surface step Al(N(CH₃)₂)* + H* → Al* + HN(CH₃)₂* on the Al-terminated Ni₂Al₃(10-11) surface
functional: rev-vdW-DF2
remark: the saddle is only one stage's, and another may be higher; DFT didn't follow the whole path
breaking Al-N bond distance at the TS: 1.91 Å
N···H distance in the TS geometry (bond making): 1.47 Å
magnitude of the imaginary frequency at the transition state in the rigid-slab approximation: 1247 1/cm
Q_ads^TS (Bader, net): -0.47 e
ZPE correction to the forward barrier: -0.05 eV